{"compound": "bare C54-TiSi2(001)", "system": "F atom (in CF; bonded to C) of reacted CF2 (split into CF (on Si and Ti) and F (on Ti)), coverage 0.64 per nm²", "method": "r2SCAN ΔSCF on r2SCAN+rVV10 geometries", "remark": "not checked against measurements; the thin slab distorts; the surface is metastable, as it has a lower form; other products may be lower", "core-level F 1s binding-energy shift (relative to F bonded to C in gaseous CF2, after adding the adsorbate-free surface's work function) [eV]": -6.27, "initial-state part of the F 1s shift (relative to F bonded to C in gaseous CF2, after adding the adsorbate-free surface's work function) [eV]": -2.56, "final-state (screening) part of the F 1s shift (relative to F bonded to C in gaseous CF2, after adding the adsorbate-free surface's work function) [eV]": -3.71}
{"compound": "extra Ni atom in FSG dielectric (SiOF) (7% F)", "system": "q = -1, average of the lowest-energy sites of the cells", "method": "r2SCAN", "remark": "the glass is a bond-switching model", "Bader charge of Ni [e]": 0.25, "net spin moment [μB]": 1}
{"compound": "GaN (gallium nitride)", "system": "defect pair of Cd at the Ga position and Ge at the Ga position (CdGa–GeGa), charge +1, spin 1/2, about C1 symmetry, nucleus: N with 3 Ga at 1.94 to 1.95 Å and 1 Cd at 2.27 Å, with the most spin", "method": "HSE06", "net p spin on the atom (in its PAW sphere) [electrons]": 0.382}
{"compound": "clean anatase TiO2(001)", "system": "etch step F2(g) → F (on 1 O and 2 Ti) + F (on 1 Ti), with the surface's Ti-O parted (F2 breaking its F-F bond), 1.28 nm² slab cell", "method": "RPBE//r2SCAN+rVV10", "remark": "not checked against measurements; the surface is metastable, as it has a lower form", "reaction energy (from the separated reactants to the product) [eV]": -2.69}
{"compound": "NH-decorated oxygen vacancy close to the a-SiO2/a-InGaZnO4 interface in model 2", "system": "distance from interface 1 into the amorphous InGaZnO4: 3.2 Å", "method": "TASK", "remark": "one site in one model; one charge is only metastable; the glass itself may hold the carrier; the passivant doesn't stay bonded at the defect; the defect moves or rebonds away from this site; includes a wider rearrangement of the stack; the same calculation in HSE06 missed its lab check", "transition level above valence band of amorphous InGaZnO4 (+2/+1) [eV]": -0.15, "transition level above valence band of amorphous InGaZnO4 (+2/0) [eV]": -0.11}
{"compound": "amorphous ternary oxide containing indium and zinc in a mole ratio of 1 to 3", "system": "Zn atom (bonded to 5 O; to 4 O without the defect; 3.95 Å from the defect) at an O vacancy holding one H (charge +1; as H on metal; the missing O was bonded to 1 In and 3 Zn; nearest metals In at 1.8 Å, Zn at 2.1 Å, Zn at 2.2 Å, Zn at 2.2 Å and In at 3.3 Å)", "method": "HSE06 on r2SCAN geometries", "remark": "such values missed their lab check; a learned potential made the glass", "quadrupole coupling C_Q of ⁶⁷Zn [MHz]": -21.9}
{"compound": "alpha-alumina", "space_group": "No. 167", "system": "C at the O position (CO), spin-polarized, total moment 0 μB at charge state +6 and 1 μB at charge state +5, not the lowest-energy structure but a metastable one at charge state +5", "method": "DD-r2SCAN", "remark": "it has rearranged away from the named sites; one charge is never the lowest (negative U); the same atoms are lower as another defect; an unsure charge correction; such values missed their lab check", "emission width at 0 K (electron capture at charge +6) [eV]": 0.75, "emission width at 0 K (hole capture at charge +5) [eV]": 0.73}
{"compound": "HCOOH* → CHOH* + O* on Ir(111) already carrying 7.8 × 10¹⁴ CO/cm²", "system": "slab cell with a surface area of 1.03 nm²", "method": "harmonic transition-state theory on optB88-vdW//rev-vdW-DF2", "remark": "the same calculation in rev-vdW-DF2 missed its lab check on clean surfaces' barriers; the barrier may be too high, as the path starts above the reactants' lowest state; the layer rearranges into a higher form than its reference, and a lower one may exist", "log10 of the forward rate constant in s⁻¹ (200 °C)": -3.6, "log10 of the forward rate constant in s⁻¹ (300 °C)": -0.9, "log10 of the forward rate constant in s⁻¹ (400 °C)": 1.1, "log10 of the reaction probability per collision from the gas (300 °C, if the layer doesn't block it)": -13.5}
{"compound": "interstitial C near the interface of SiO2 on 4H-SiC(1-100)", "system": "1.0 Å into the amorphous SiO2 from interface 2, bonded to 1 C + 3 Si at charge +2, bonded to 1 C + 2 Si at charge -2, Fermi level at the VBM of 4H-SiC, against graphite", "method": "r2SCAN", "remark": "one site in one model; includes a wider rearrangement of the stack; the defect moves or rebonds away from this site; not converged with the cell's size; not checked against measurements", "formation energy (charge 0) [eV]": 1.09}
{"compound": "c-boron phosphide", "system": "Ti at the B position (TiB), defect charge +1, Ti relaxes away from the ideal site", "method": "r2SCAN + T-matrix", "remark": "not checked against measurements", "lowest resonant phonon-scattering frequency (sharp or broad, from the scattering phase shifts) [THz]": 4.7}
{"compound": "elementary step Al(CH3)F* + * → Al(CH3)* + F* on Ni2Al3(10-11) with Al termination", "method": "rev-vdW-DF2", "Al-F distance in the transition state (breaking bond) [Å]": 2.77, "magnitude of the transition state's imaginary frequency (rigid slab) [cm-1]": 99, "zero-point correction to the forward barrier [eV]": -0.02}
{"compound": "p(2×2)-reconstructed Ge(100) slab (initially adsorbate-free, tilted dimers) with Br added at a surface density of 12.5 nm⁻²", "system": "recoil ejection of GeBr2 from the surface, recoil group: whole GeBr2, direction: outward normal, Ge-Ge bonds to surface: 2, depth of group's Ge below highest atom: 1.57 Å, cell: 1.28 nm², temperature: 0 K", "method": "RPBE on r2SCAN geometries", "remark": "the same calculation in r2SCAN missed its lab check on differences between elements' cohesive energies", "frozen-atom removal energy (to take neutral GeBr2 far away with every atom frozen) [eV]": 1.03}
{"compound": "CH3CHI adsorbed on Ru(0001) already carrying 4.9 I adatoms per square nanometre", "system": "slab cell with a surface area of 1.02 nm²", "method": "rev-vdW-DF2", "net Bader charge on the adsorbate [e]": -0.21, "work function change on adsorption [eV]": -0.06, "highest harmonic wavenumber of the adsorbate [cm-1]": 2998}
{"compound": "outward diffusive transport of O at the mixed Si–Ti termination of TiSi(210)", "system": "axes b < c < a, 1.0 O atoms/nm², from its most stable site 2.15 to 4.3 Å deep to that up to 2.15 Å deep", "method": "BEEF-vdW + harmonic transition-state theory on rescaled rev-vdW-DF2 geometries and vibrations", "remark": "not checked against measurements", "log10 of the rate constant in s⁻¹ (200 °C)": 9.1, "log10 of the rate constant in s⁻¹ (300 °C)": 9.7, "log10 of the rate constant in s⁻¹ (400 °C)": 10.2}
{"compound": "breaking of the Zr-O bond in a cluster model of ZrO2, Zr(OH)3-OZr(OH)3, on reaction with F⁻ in the aqueous phase", "system": "extra explicit waters: 2, etchant: 1 M, path: new group binds to the metal first", "method": "r2SCAN-D4/SMD//B3LYP-D4", "remark": "this method missed its lab check; includes the metal's uptake of water; the metal may hold too few waters; forms with a further bridge, which can be much lower, were left out", "Gibbs energy of the product complex relative to the separated reactants (25 °C) [kJ/mol]": -48.6}
{"compound": "transition state for the gas-phase protolysis reaction WHCl5 + H2 → WH2Cl4 + HCl", "system": "on the singlet potential energy surface", "method": "ωB97X-D3(BJ)", "H-Cl distance (forming bond) [Å]": 1.50, "H-Cl Mayer bond order (forming bond)": 0.52}